{"formula": "HfZr2S6", "sg": "P-3m1, #164", "xc": "r²SCAN+D3(BJ)", "cell parameter a [angstrom]": 3.653, "unit cell dimension c [angstrom]": 17.54}
{"formula": "ordered Mg0.5Zn0.5O", "sg": "P3m1, #156", "case": "neutral vacancy on the magnesium sublattice, under +2% of biaxial strain in the (0001) plane, 36-atom cell, from the pure elements", "xc": "DFT (PBE)", "remark": "doubtful: it includes the strain energy of another functional's geometry", "E_f [eV]": 8.52}
{"formula": "Al3As2PO12", "sg": "C2, #5", "xc": "r2SCAN meta-GGA", "conduction-band effective mass [m0]": 0.63}
{"formula": "(100) CoFe surface", "sg": "C2/m, #12", "case": "4.2 Å film", "xc": "DFT (PBE)", "computed energy gap [eV]": 0.00, "observed": "bulk CoFe (phase not stated): band gap 0 eV (metallic, no gap)"}